[harmonic transition-state theory on RPBE//rev-vdW-DF2] conversion of surface-bound CO to surface C and surface O on rhodium (211) already carrying 9.4 CO per square nanometre, slab cell with a surface area of 1.07 nm² (remark: the barrier may be too high, as the path starts above the reactants' lowest state): log10 of the forward rate coefficient in s⁻¹ at 200 °C = -16.9, log10 of the forward rate coefficient in s⁻¹ at 300 °C = -11.8, log10 of the forward rate coefficient in s⁻¹ at 400 °C = -8.1, log10 of the reverse reaction rate per site in s⁻¹ at unit coverages and 300 °C = -0.1, log10 of the probability of reaction per impinging gas molecule at 300 °C, provided the layer does not block it = -21.9
[harmonic transition-state theory on optB88-vdW//rev-vdW-DF2] formation of HCO* and OH* from HCOOH* on iridium (211) precovered with CH2CHCH2 at an areal density of 1.8 × 10¹⁴ cm⁻², slab cell with a surface area of 1.09 nm² (remark: the same calculation in rev-vdW-DF2 missed its lab check on clean surfaces' barriers): log10 of the forward rate coefficient in s⁻¹ at 200 °C = 7.7, log10 of the forward rate coefficient in s⁻¹ at 300 °C = 8.5, log10 of the forward rate coefficient in s⁻¹ at 400 °C = 9.1, log10 of the reverse reaction rate per site in s⁻¹ at unit coverages and 300 °C = 1.4